Simulation summary

A (110) slab of TcRb$_2$Cl$_2$I$_4$ (C2/m) (slab thickness = 18.3 Å) was studied in r2SCAN-L (remark: doubtful: it includes the strain energy of another functional's geometry), where its surface energy γ equals 0.07 J/m².
Within HSE12s, a (100) slab of Cu$_2$RbI$_3$ (Pnma) (slab thickness = 13.9 Å) (remark: doubtful: it includes the strain energy of another functional's geometry) is found to have a surface energy γ of 0.06 J/m².
Within GGA-PBEsol, a (11$\bar{2}$0) slab of AlGaBa (P$\bar{6}$m2) (slab thickness = 4.4 Å) is found to have a surface energy γ of 0.80 J/m².
Within HISS, a (10$\bar{1}$1) slab of Zn$_2$Au$_2$Pd (R$\bar{3}$m) (slab thickness = 10.8 Å) (remark: doubtful: it includes the strain energy of another functional's geometry) is found to have a surface energy γ of 1.25 J/m².